r²SCAN+rVV10 gives atomic S adsorbed on Ir(111), with a quarter layer of O in fcc hollows (2×2) (adsorbate loading of 0.98 per nm²) a shortest bond length between an S atom of the adsorbate and an Ir atom of the surface of 2.28 Å.